Within DFT (r2SCAN), LaZn4Ga2 (Cmmm, orthorhombic) is found to have a DOS within ~0.2 eV of E_F of 0.308 states/eV per atom. Within WC, CaAu4In2Sn (R-3m, rhombohedral) is found to have a DOS within ~0.2 eV of E_F of 0.359 states/eV per atom.